Compound; Space group; System; Theory; Electron work function [eV]
ZrWSi; Pnma, No. 62; (210) facet; r2SCAN; 4.41
Hf2Te3; R-3, No. 148; (10-11) facet; r2SCAN; 4.11
Y3Ni2Ga9; Immm, No. 71; (123) facet, spin-paired calculation; r2SCAN; 4.11
SrIr2; Fd-3m; (111) surface; r2SCAN; 2.41
Ta4GaB; P4/mcc, No. 124; (332) facet; r2SCAN; 4.43
La2I2Br; R-3m, No. 166; (0001) facet; r2SCAN+rVV10; 3.66
Ba4Pt; P2/m, No. 10; (100) facet; r2SCAN+rVV10; 2.48
L12 NdPt3; -; (221) facet; r2SCAN; 4.11